First-principles data

At the HSE12s+SOC level, the (100) surface of Tl4InBr5 (space group I4/m) (20.7 Å film) shows an ionization potential of 5.6 eV.